According to MACE-MPA-0 (machine-learned potential), InYOSe$_2$ (No. 129) has a volume of 22 Å³ per atom.
According to HSE06, InRh$_2$Ti (No. 123) has an energy of formation of -0.9 eV per atom.
At the HISS level, ordered GeS$_{0.4}$Se$_{0.4}$Te$_{0.2}$ (No. 160) shows a mean electron mass of 0.24 electron masses.
According to LDA, epsilon-TiO has a density of states within about 0.2 eV of the Fermi level of 0.147 states/eV per atom.
According to PET-OMat-S (machine-learned potential), AgScTe$_2$ (No. 156) has an energy of formation of -0.8 eV per atom.
At the PBEsol level, Li$_4$Pt$_2$Ba (No. 139) shows a lowest optical phonon at the zone centre (negative if imaginary) of 35.21 cm⁻¹.
At the r2SCAN level, ordered Sn$_{0.875}$Ge$_{0.125}$ (No. 8) (under 6 GPa pressure) shows a density of states within about 0.2 eV of the Fermi level of 0.040 states/eV per atom.
According to r2SCAN, TaTi (No. 74) has a density of 10.84 g/cm³, a mean distance to the nearest neighbour of 2.781 Å, a lattice constant a of 3.351 Å, a lattice constant b of 4.658 Å, a lattice constant c of 8.983 Å and a mean distance from the Ta site to its 2 nearest neighbours of 2.765 Å.
According to r2SCAN, InSc$_2$N$_3$ (No. 71) (+1.6% equibiaxial strain in (010)) has a longest distance from N to its first shell of neighbours of 2.379 Å and a strain normal to the (010) plane of -1.159 %.
At the WC level, TaLaN$_2$O (No. 46) shows a mean electron mass of 0.37 electron masses.
At the r2SCAN level, Ag2ZrTeO6 (R3) (remark: without LO-TO splitting) shows a top optical phonon of 662 cm⁻¹.
According to PET-OMat-S (machine-learned potential), RuCoW (No. 44) (remark: without LO-TO splitting) has a top optical phonon of 193 cm⁻¹.
At the HSE06+D3(BJ) level, WNbS$_3$Se (No. 156) shows an elastic constant C33 of 88.90 GPa, an elastic constant C44 of 19.84 GPa and a Poisson's ratio (Hill average) of 0.237.
At the r2SCAN level, Ta3Nb3Mo2WMn3 (Imm2) shows a density of states within about 0.4 eV of the Fermi level of 0.640 states/eV per atom, a highest zone-centre vibration of the computed cell of 258.5 cm⁻¹ and an energy of mixing from TaNbMoMn and TaNbWMn in the F-43m structure of -0.444 meV/atom.
According to PBEsol+SOC, Cs2MoOBr5 (I4mm) (+3% biaxial strain in the (001) plane) has a net moment of 0.1 μB per atom.
According to HSE06, Al2BiO8Sb (Cmmm) (remark: without LO-TO splitting) has a top optical phonon of 794 cm⁻¹.
According to HSE06, Ta$_2$Y$_4$LaO$_{12}$ (No. 8) (remark: doubtful: a missing or small moment may come from starting with too little spin, or none) has a density of states within about 0.4 eV of the Fermi level of 0.061 states/eV per atom.
At the r2SCAN level, V$_6$C$_5$ (No. 12) (constrained to the Nb$_6$C$_5$ lattice) shows a density of states within about 0.4 eV of the Fermi level of 0.646 states/eV per atom.
According to PBEsol, Bi$_2$AgK$_2$Rb$_3$ (No. 166) has a volume of 40 Å³ per atom.
At the B3LYP+SOC level, ordered GaTe$_{0.125}$Se$_{0.875}$ (No. 156) shows a calculated smallest direct gap of 1.398 eV.
At the r2SCAN level, CoFe$_2$ (No. 139) (under 16 GPa pressure) shows a density of states within about 0.2 eV of the Fermi level of 0.385 states/eV per atom, a mean Fermi velocity of 5.637 10⁵ m/s, a spin polarisation near the Fermi level of -30.86 % and a largest spin moment on one atom of 2.849 μB.
According to PBEsol, WNb (No. 65) has a volume of 16 Å³ per atom.
At the r2SCAN level, AgCu2GaO4 (I-42m) shows a density of 6.618 g/cm³, a mean distance to the nearest neighbour of 1.956 Å, a lattice constant a of 5.172 Å, a lattice constant c of 6.915 Å and a mean distance from the Cu site to its 4 nearest neighbours of 1.959 Å.
According to PBEsol, Cu$_2$Be (No. 139) (constrained to the BeAu$_2$ lattice) has a resistivity times mean free path, ρλ (in the basal plane) of 8.182 10⁻¹⁶ Ω m² and a resistivity times mean free path, ρλ (along c) of 9.036 10⁻¹⁶ Ω m².
At the r2SCAN+D3(BJ) level, Ag$_2$TeCl$_6$ (No. 148) shows a lattice constant a of 6.774 Å, a lattice constant c of 17.13 Å, a density of 4.069 g/cm³ and a mean distance to the nearest neighbour of 2.587 Å.
According to PET-OMAD-S (machine-learned potential), ordered Hg$_{0.2}$Mg$_{0.8}$S$_{0.2}$Se$_{0.8}$ (No. 160) has a lowest optical phonon at the zone centre (negative if imaginary) of 18.44 cm⁻¹.
According to r2SCAN, Ge4C (R3m) has a density of states within about 0.2 eV of the Fermi level of 0.095 states/eV per atom.
At the PET-MAD-S 1.6 (machine-learned potential) level, InSc$_4$YN$_6$ (No. 6) shows an energy of formation of -1.8 eV per atom.
According to DD-RSH-CAM, AgRbK2OI2 (I4mm) has a calculated smallest direct gap of 4.857 eV.
According to rVV10, TaWS4 (P-6m2) has a volume of 19 Å³ per atom.
At the rVV10 level, C$_3$BrN (No. 11) (remark: doubtful: it relaxed to a cell whose proportions differ from the given one's by over 8%) shows a hole mass (harmonic mean over directions) of 1.374 m_e, a shear modulus (Hill average) of 7.30 GPa, a Young's modulus (Hill average) of 18.98 GPa and a Poisson's ratio (Hill average) of 0.299.
According to LDA, TiCaTeO$_6$ (No. 149) has a calculated band gap of 2.5 eV.